crystal  symmetry  system  method  volume per atom [Å^3/atom]
Ni5Fe3  R-3m, no. 166  +0.8% biaxial strain in the (0001) plane  GGA-PBEsol  10.8